Within r²SCAN+rVV10, amorphous Hf45Y28Al27 oxide (remark: a learned potential made the glass) is found to have a mass density of 6.821 g/cc, a Young's modulus of 138 GPa, an average cation coordination number of 5.91, an average bond distance of 2.107 Å and a formation energy of -3.65 eV per atom.

amorphous Co63B32Ni5 was studied in r2SCAN meta-GGA (remark: a learned potential made the glass), where its mass density equals 8.014 g/cc, its mean coordination number equals 11.9, its average bond distance equals 2.333 Å and its formation energy equals -0.0213 eV per atom.

Within r²SCAN+rVV10, amorphous Hf45Nb31Zr24 oxide (remark: a learned potential made the glass) is found to have a mass density of 6.990 g/cc, a Young's modulus of 135 GPa, an average cation coordination number of 6.36, an average bond distance of 2.081 Å and a formation energy of -3.42 eV per atom.

Within r²SCAN+rVV10, amorphous La53Al41Zr6 oxide (remark: a learned potential made the glass) is found to have a mass density of 5.214 g/cc, a Young's modulus of 96.3 GPa, an average cation coordination number of 5.78, an average bond distance of 2.264 Å and a formation energy of -3.54 eV per atom.

non-crystalline Si0.38B0.25Al0.21Ge0.16O1.77 was studied in r²SCAN+rVV10 (remark: a learned potential made the glass), where its mass density equals 2.551 g/cc, its Young's modulus equals 57.9 GPa, its average cation coordination number equals 3.81, its average bond distance equals 1.622 Å and its formation energy equals -2.66 eV per atom.

non-crystalline Se0.67S0.24Ge0.09 was studied in r²SCAN+rVV10 (remark: a learned potential made the glass), where its mass density equals 3.711 g/cc, its Young's modulus equals 11.8 GPa, its mean coordination number equals 2.18, its average bond distance equals 2.301 Å and its formation energy equals 0.00786 eV per atom.

amorphous W77Si23 was studied in r2SCAN meta-GGA (remark: a learned potential made the glass), where its mass density equals 15.96 g/cc, its mean coordination number equals 12.5, its average bond distance equals 2.813 Å and its formation energy equals 0.184 eV per atom.

Within r²SCAN+rVV10, amorphous Si95Ca5 oxynitride with 52% N (remark: a learned potential made the glass) is found to have a mass density of 2.844 g/cc, a Young's modulus of 173 GPa, an average cation coordination number of 4.15, an average bond distance of 1.760 Å and a formation energy of -1.92 eV per atom.

Within r²SCAN+rVV10, non-crystalline hafnium lanthanum zirconium oxynitride (Hf0.77La0.15Zr0.08O0.962N0.642) (remark: a learned potential made the glass) is found to have a mass density of 8.994 g/cc, a Young's modulus of 135 GPa, an average cation coordination number of 6.07, an average bond distance of 2.207 Å and a formation energy of -2.90 eV per atom.

Within r²SCAN+rVV10, non-crystalline Al0.41Hf0.36Si0.23O1.79 (remark: a learned potential made the glass) is found to have a mass density of 5.568 g/cc, a Young's modulus of 126 GPa, an average cation coordination number of 5.06, an average bond distance of 1.913 Å and a formation energy of -3.32 eV per atom.

amorphous Ta50Nb44Si6 oxide was studied in r²SCAN+rVV10 (remark: a learned potential made the glass), where its mass density equals 5.643 g/cc, its Young's modulus equals 77.3 GPa, its average cation coordination number equals 5.43, its average bond distance equals 1.935 Å and its formation energy equals -2.93 eV per atom.

non-crystalline Si0.68Ca0.25K0.07O1.65 was studied in r²SCAN+rVV10 (remark: a learned potential made the glass), where its mass density equals 2.496 g/cc, its Young's modulus equals 62.8 GPa, its average cation coordination number equals 4.63, its average bond distance equals 1.977 Å and its formation energy equals -3.05 eV per atom.